Computed values

We ran HSE06 on a (1 1 0)-oriented surface of TiRhAs (titanium rhodium arsenide) (F-43m, #216) (film thickness 8.2 Å) and found that its calculated band gap is 0.63 eV.
When a (11-20)-oriented surface of CdPb4S3Se2 (R3m, #160) (film thickness 6.2 Å) is calculated with HISS (remark: doubtful: the cell's symmetry or starting geometry may have kept it from a lower structure), the calculated band gap is 1.33 eV.
We ran GGA-PBEsol on a (1 0 0)-oriented surface of W-Mo-Al compound WMo2Al8 (C2/m, #12) (film thickness 13.5 Å) and found that its work function is 4.13 eV.
When a (10-11)-oriented surface of Mg-Pt-Ag compound Mg6PtAg2 (P-3m1, #164) (film thickness 14.7 Å) is calculated with mBEEF, the calculated band gap is 0.00 eV.